First-principles data

tetragonal YInN2 (space group No. 123)
functional: PET-MAD-S 1.6 (machine-learned potential)
remark: without LO-TO splitting
ω_max(Γ): 462 1/cm